{"compound": "Zr3Co2Sn3", "space_group": "P-62m", "method": "PET-OMat-S (machine-learned potential)", "bulk elastic modulus [GPa]": 109}
{"compound": "TaW6Al", "space_group": "P4/mmm, No. 123", "method": "EAM (force field)", "bulk elastic modulus [GPa]": 233}
{"compound": "Ir2RhCo4Ni", "space_group": "P4/mmm, No. 123", "method": "rVV10", "remark": "doubtful", "bulk elastic modulus [GPa]": 186}
{"compound": "HgBe4S5", "space_group": "I-4", "method": "SevenNet-0 (machine-learned potential)", "bulk elastic modulus [GPa]": 73}
{"compound": "naldrettite (Pd2Sb)", "method": "DFT-r2SCAN", "bulk elastic modulus [GPa]": 137}
{"compound": "Y2CoNi", "space_group": "P4/mmm, No. 123", "method": "DFT-HSE06", "bulk elastic modulus [GPa]": 65}
{"compound": "1T-WS2", "space_group": "P-3m1, No. 164", "method": "rev-vdW-DF2", "bulk elastic modulus [GPa]": 54, "measured": "WS2 (P63/mmc): bulk modulus = 61 GPa"}
{"compound": "Hg3Zn5S6Se2", "space_group": "P3m1, No. 156", "method": "MACE-MPA-0 (machine-learned potential)", "bulk elastic modulus [GPa]": 54}
{"compound": "LaPd4Ag", "space_group": "F-43m, No. 216", "method": "DFT-PBEsol", "bulk elastic modulus [GPa]": 138}
{"compound": "HfNb2N", "space_group": "P4/nmm, No. 129", "method": "DFT-PBEsol", "bulk elastic modulus [GPa]": 210}
{"compound": "V4InAlC2", "space_group": "P-6m2", "method": "PET-OMat-S (machine-learned potential)", "bulk elastic modulus [GPa]": 151}
{"compound": "MnFe3Ni12", "space_group": "P4/mmm", "method": "DFT-r2SCAN", "bulk elastic modulus [GPa]": 207}